We ran r²SCAN on La3Ni2IrZn3 (P-62m) and found that its unscreened Drude plasma energy is 3.40 eV, its lowest principal unscreened plasma frequency is 3.21 eV, its lowest bulk plasmon energy is 12.31 eV, its plasmonic figure of merit −ε′/ε″ at 633 nm is 0.36, its opaque-surface solar absorptance α_sol is 37 % and its T_lum (film thickness 10 nm) is 28 %. We ran r2SCAN+rVV10 on Tl3PmSb2S6 (C2/m) (remark: 4f levels left out) and found that its calculated E_gap is 1.1 eV. When K8OBr3Cl3 (R-3m) is calculated with r2SCAN+rVV10, the closest K–O contact distance is 2.61 Å, the closest K–Cl contact distance is 3.11 Å and the closest K–Br contact distance is 3.22 Å. We ran r²SCAN on Ti4NiRu3 (Pmmm) and found that its net magnetic moment μ is 0.0 Bohr magnetons per atom. We ran r²SCAN on Ti3Rh2 (P4/mmm) and found that its 3d-projected local density of states at the Fermi level per eV per titanium atom is 0.96 and its 4d-projected local density of states at the Fermi level per eV per rhodium atom is 0.59. When MgAu2Zn5 (Immm) is calculated with r²SCAN, the interband contribution to ε_2 at 0.5 eV is 63, the interband contribution to ε_2 at 0.75 eV is 47, the interband contribution to ε_2 at 1 eV is 36, the interband contribution to ε_2 at 1.25 eV is 39, the interband contribution to ε_2 at 1.5 eV is 33 and the interband contribution to ε_2 at 2 eV is 20. When LiCu2UCl8 (P-1) is calculated with HSE06, the calculated direct band gap is 1.58 eV. Measurements on As2Se3 (amorphous) find a shear modulus of 7.1 GPa (ultrasonic sound velocity), a Poisson's ratio of 0.297 (glass), a density of 4.58 g/cm³ (298 K) and a bulk modulus of 14.37 GPa (298 K, adiabatic). Measurements on As2Se3 (amorphous, glass) find a Young's modulus of 18.3 GPa. We ran r2SCAN+rVV10 on As2Se3 (P-3m1) and found that its shear modulus is 22.5 GPa, its elastic modulus (E) is 56.9 GPa, its Poisson's coefficient ν is 0.26, its crystal density is 5.50 g/cm3, its modulus of hydrostatic compression is 35.9 GPa and its universal elastic anisotropy (A_U) is 2.4. When C3H10Br3HgN (P21/c) is calculated with r2SCAN+rVV10, the volume is 14 Å^3/atom. When K6CuF12 (R-3) is calculated with r2SCAN shifted to the HSE06 gap, the zero-frequency electronic refractive index is 1.46, the optical dielectric constant is 2.12, the real refractive index (589 nm) is 1.48, the optical anisotropy Δn in the long-wavelength limit is 0.017, the birefringence at 589 nm is 0.021 and the V_d is 22. We ran r²SCAN on Heusler Ru2NbGa (Fm-3m) and found that its 4p orbital population per Ga atom (occupied states) is 2.2 and its normalized first moment of the occupied Ga 4p projected density of states about E_F is -4.10 eV. When Ti2Ir3Pt3 (Pmmm) is calculated with r²SCAN, the principal EFG component V_zz at the Ti site is 0.68 ×10²¹ V/m², the asymmetry parameter of the electric field gradient at Ti is 0.91, the magnitude of e²qQ/h at the Ti site is 4.04 MHz and the highest NQR transition frequency for Ti is 0.789 MHz.